At the HISS level, YCaO<sub>2</sub>Cl(010) surface (C2/m, #12) (3.9 Å thick film) shows an ionization energy of 7.1 eV.